With PET-OMat-S (machine-learned potential), we obtain for Ir substituting for Pt in Ca3Pt2In3 [P31m] (1 in 6) a substitution energy of 1.10 eV.